Computed values

1. monoclinic Sn$_3$TiSAsSe$_6$ (No. 8), near pair: BEEF-vdW D(E) averaged from about 0.4 eV below to about 0.4 eV above E$_F$ 0.304 states/eV per atom
2. trigonal In$_3$Ag$_8$Au (No. 156): r²SCAN+D3(BJ) (remark: doubtful) D(E) averaged from about 0.4 eV below to about 0.4 eV above E$_F$ 0.227 states/eV per atom